- tetragonal Pb₇Ca in P4/mmm, tetragonal: r2SCAN magnetic moment 0.00 μB/atom
- tetragonal GaHg₂AgTe₄ in I4̄2m, tetragonal, (001)-oriented surface: r2SCAN+rVV10 ionization potential 5.25 eV
- hexagonal Ti₃SiN₂ in P6₃/mmc, hexagonal, (101̄2)-oriented surface: r2SCAN surface energy 2.01 J/m2
- monoclinic GeVO₂ in C2/m, monoclinic: r2SCAN+U magnetic moment 0.00 μB/atom
- tetragonal Au₅Sc₃ in P4/mmm, tetragonal: r2SCAN density 12.50 g/cm³, energy above competing phases 9 meV/atom, cohesive energy 4.51 eV/atom, states at Fermi level 0.45 per eV per atom
- orthorhombic ZrSc₂N₃ in Immm, orthorhombic: r2SCAN density 5.34 g/cm³, energy above competing phases -1 meV/atom, cohesive energy 6.82 eV/atom, states at Fermi level 0.19 per eV per atom
- monoclinic Sn₃S₄ in C2/m, monoclinic: HSE06 calculated least direct gap 0.74 eV, calculated band gap with spin-orbit coupling 0.74 eV
- YMgAl in P-62m, (11-21) surface: RPBE adsorption energy of H by RPBE -0.76 eV